- Cs₂Th₂As₃ (#166): rev-vdW-DF2 mean atomic volume 38.8 Å^3/atom
- Ca5In2Te6 (R-3m): r²SCAN mean atomic volume 32.5 Å^3/atom
- Fe₃Se₇ (#15): r²SCAN+rVV10 mean atomic volume 17.2 Å^3/atom
- Mg2HfO4 (P4122): r²SCAN+rVV10 mean atomic volume 11.6 Å^3/atom
- K₃Pt₄Sn₄ (#217): r²SCAN mean atomic volume 25.5 Å^3/atom
- CdAl2SiP4 (Pc): r²SCAN mean atomic volume 20.9 Å^3/atom
- LiTi₄S₈ (#216): GGA-PBEsol mean atomic volume 18.5 Å^3/atom
- KW₂O₅ (#62): r²SCAN mean atomic volume 13.7 Å^3/atom